Calculated properties

Within r²SCAN+rVV10, an unsupported 5-cation-layer HfO₂ (101) slab cleaved from the tetragonal P42/nmc phase (indexed on a 3.6 × 3.6 × 5.2 Å cell, with 4 × (O replaced by NH) on each face per 45 Å² cell) (remark: not checked against measurements; it may have no barrier to the lower form; only metastable) is found to have an average bond length of surface NH bridging 3 metal atoms of 2.29 angstrom, a mean Bader charge qB of surface NH species shared by 3 metal centres of -1.25 e, a mean bond distance from surface O to its 4 nearest-neighbor cations of 2.19 angstrom and an average Bader charge of 4-fold coordinated surface O of -1.34 e.
Within r²SCAN+rVV10, a free-standing (101) film of 5 cation layers cut from tetragonal (P42/nmc) ZrO2 (indexed on a 3.6 × 3.6 × 5.2 Å cell, with 2 × (O replaced by NH) on each face per 45 Å² cell) (remark: not checked against measurements) is found to have an average bond length of surface NH bridging 3 metal atoms of 2.33 angstrom, a mean Bader charge qB of surface NH species shared by 3 metal centres of -1.24 e, a mean bond distance from surface O to its 3 nearest-neighbor cations of 2.21 angstrom, an average Bader charge of 3-fold coordinated surface O of -1.35 e, a mean bond distance from surface O to its 4 nearest-neighbor cations of 2.22 angstrom and an average Bader charge of 4-fold coordinated surface O of -1.34 e.